- tetragonal Mg2TiO4 in I-42d: DFT (LDA) (remark: doubtful: it includes the strain energy of another functional's geometry) formation energy from the elements -3.1 eV atom⁻¹; vs expt.: Mg2TiO4 (Fd-3m): formation enthalpy = -2164 kJ/mol (298 K)